Simulation summary

With HSE06, we obtain for neutral Li at an interstitial site (Li_i) in stannite Cu2MnGeSe4 (cell size N_atoms = 32) a net μ_spin per cell of 19.48 μB and a highest spin magnetic moment among all atomic sites of 4.485 μB.
With r2SCAN, we obtain for a neutral Ga vacancy (site 2 of 5) in Ga5AlN5As (P3m1) (48-atom cell) (remark: doubtful) a net μ_spin per cell of 0.124 μB and a highest spin magnetic moment among all atomic sites of 0.014 μB.
With PBEsol, we obtain for a Mn-for-Al substitution (MnAl) in B2 ruthenium monoaluminide (Pm-3m) (1 of 16 replaced) (remark: doubtful) a net μ_spin per cell of 2.271 μB.
With r2SCAN, we obtain for a Cu-for-Be substitution (CuBe) in BeZn2S3 (Imm2) (1 of 5 replaced) a net μ_spin per cell of 1 μB and a highest spin magnetic moment among all atomic sites of 0.401 μB.
Calculations on Sb substituting for S (site 2 of 6) in ZrSnPtS6 (P3m1) (1 in 24) with DD-RSH-CAM (remark: doubtful) yield a net μ_spin per cell of 1 μB.
With BEEF-vdW, we obtain for a P-for-S substitution (PS) (next to 3 Ba, 1 Ca and 2 Sr) in Ba2SrCaS4 (P2/m) (1 of 16 replaced) a net μ_spin per cell of 0.993 μB.
With r2SCAN+rVV10, we obtain for a neutral Co vacancy in CoCuIn2 (P4/mmm) (32-atom cell) (remark: doubtful) a net μ_spin per cell of 0.830 μB.
With HSE06+D3(BJ), we obtain for an In-for-vanadium substitution (In_V) in HfVS4 (P-3m1) (1 of 6 replaced) a net μ_spin per cell of 4.009 μB and a highest spin magnetic moment among all atomic sites of 1.353 μB.
With PBEsol+U, we obtain for a Sc-for-Ta substitution (ScTa) in ferroelectric lithium metatantalate (R3c) (1 of 14 replaced) a net μ_spin per cell of 2 μB and a highest spin magnetic moment among all atomic sites of 0.530 μB.
Calculations on Cd substituting for Al in Mn2CoAl (F-43m) (1 in 8) with HSE06 (remark: doubtful: the run may have ended in a false, metastable or unconverged electronic or spin state) yield a net μ_spin per cell of 65 μB and a highest spin magnetic moment among all atomic sites of 3.777 μB.
Calculations on a neutral vacant C site (VC) (site 2 of 2) in germanium carbide (P2/m) (cell size N_atoms = 32) with LDA (remark: doubtful: the moment doesn't fit the electron count, so bands are partly filled on this k-mesh) yield a net μ_spin per cell of 0.851 μB and a highest spin magnetic moment among all atomic sites of 0.122 μB.
Calculations on a Mo-for-Ga substitution (MoGa) in gallium monosulfide (R-3m) (1 of 14 replaced) with rVV10 yield a net μ_spin per cell of 1 μB and a highest spin magnetic moment among all atomic sites of 0.634 μB.
With r2SCAN+D3(BJ), we obtain for Ru substituting for Nb (site 1 of 2) in BiNbO4 (P-1) (1 in 4) a net μ_spin per cell of 3 μB and a highest spin magnetic moment among all atomic sites of 1.596 μB.
With TM, we obtain for a Ti-for-vanadium substitution (Ti_V) (site 5 of 5) in V5O12 (P1) (20% Ti doping) a net μ_spin per cell of 0.000 μB and a highest spin magnetic moment among all atomic sites of 0.000 μB.
With HSE06, we obtain for Ti7FeIn4N4 (P-3m1) (intermediate pair configuration) a net μ_spin per cell of 6.219 μB and a highest spin magnetic moment among all atomic sites of 3.265 μB.
Calculations on In12Ga3Si2N13 (C2) (widely separated impurity pair) with PBEsol+D3(BJ) yield a net μ_spin per cell of 1.925 μB and a highest spin magnetic moment among all atomic sites of 0.143 μB.
With r2SCAN+rVV10, we obtain for a neutral vacant Zn site (VZn) (site 1 of 2) in ordered Cd0.25Zn0.75O (R-3m) (cell size N_atoms = 32) a net μ_spin per cell of 2 μB and a highest spin magnetic moment among all atomic sites of 0.168 μB.
Calculations on a S-for-F substitution (SF) (6-fold site) in Cs2NaAuF6 (I4/mmm) (1 of 18 replaced) with r2SCAN yield a net μ_spin per cell of 0.999 μB and a highest spin magnetic moment among all atomic sites of 0.498 μB.
With PBEsol, we obtain for a neutral vacant F site (VF) (4-fold site) in calcium difluoride (P-62m) (cell size N_atoms = 54) a net μ_spin per cell of 1 μB and a highest spin magnetic moment among all atomic sites of 0.059 μB.
With r2SCAN+rVV10, we obtain for a neutral Pb-on-Fe antisite (PbFe) (site 2 of 2) in PbFe2P4O14 (P-1) (cell size N_atoms = 42) (remark: not the ground state) a net μ_spin per cell of 16 μB and a highest spin magnetic moment among all atomic sites of 4.108 μB.
With r2SCAN+rVV10, we obtain for a neutral In interstitial in InCuFe2Se4 (I-42m) (32-atom cell) (remark: doubtful: the moment doesn't fit the electron count, so bands are partly filled on this k-mesh) a net μ_spin per cell of 0.871 μB and a highest spin magnetic moment among all atomic sites of 3.335 μB.
Calculations on a Ta-for-Mg substitution (TaMg) in NiAs-type magnesium telluride (P63/mmc) (1 of 36 replaced) with LDA (remark: doubtful: the moment doesn't fit the electron count, so bands are partly filled on this k-mesh) yield a net μ_spin per cell of 2.5 μB and a highest spin magnetic moment among all atomic sites of 1.699 μB.
Calculations on a Si-for-Sb substitution (SiSb) (site 3 of 3) in ScGeSb3Te7 (P3m1) (1 of 9 replaced) with r2SCAN (remark: doubtful: the moment doesn't fit the electron count, so bands are partly filled on this k-mesh) yield a net μ_spin per cell of 0.556 μB and a highest spin magnetic moment among all atomic sites of 0.090 μB.
With SCAN+rVV10, we obtain for a Zn-for-In substitution (ZnIn) in InGaSeTe (P63mc) (1 of 8 replaced) (remark: doubtful: the moment doesn't fit the electron count, so bands are partly filled on this k-mesh) a net μ_spin per cell of 0.555 μB and a highest spin magnetic moment among all atomic sites of 0.032 μB.
With r2SCAN+rVV10, we obtain for a neutral vacant As site (VAs) (site 3 of 4) in Ga2AlAs3 (R3) (cell size N_atoms = 48) (remark: doubtful) a net μ_spin per cell of 0.250 μB and a highest spin magnetic moment among all atomic sites of 0.022 μB.
Calculations on a Ru-for-Fe substitution (RuFe) in MgFe2Pd9 (P4/mmm) (1 of 8 replaced) with r2SCAN (remark: doubtful) yield a net μ_spin per cell of 35 μB.
With v2-sregTM, we obtain for Ag substituting for Ti in ilmenite-type ZnTiO3 (R-3) (1 in 8) a net μ_spin per cell of 0.997 μB and a highest spin magnetic moment among all atomic sites of 0.336 μB.
Calculations on a Se-for-Br substitution (SeBr) in NaIBr2 (P63/mmc) (1 of 16 replaced) with EV93 yield a net μ_spin per cell of 1.004 μB and a highest spin magnetic moment among all atomic sites of 0.296 μB.
With TM, we obtain for a neutral Li interstitial in NaLiY2F8 (Cmcm) (24-atom cell) a net μ_spin per cell of 1 μB and a highest spin magnetic moment among all atomic sites of 0.177 μB.
With PBEsol, we obtain for a Hf-for-Sb substitution (HfSb) in SbFeO2F2 (C2/c) (1 of 6 replaced) (remark: doubtful) a net μ_spin per cell of 0.017 μB and a highest spin magnetic moment among all atomic sites of 3.800 μB.
Calculations on a Ta-for-Mg substitution (TaMg) in calcium titanate-type magnesium aluminium oxide (1 of 10 replaced) with Hartree-Fock yield a net μ_spin per cell of 1 μB and a highest spin magnetic moment among all atomic sites of 0.588 μB.
Calculations on Ru substituting for Cu (site 1 of 3) in Cu2C3S3 (P-1) (1 in 8) with HSE03 yield a net μ_spin per cell of 0.890 μB and a highest spin magnetic moment among all atomic sites of 1.179 μB.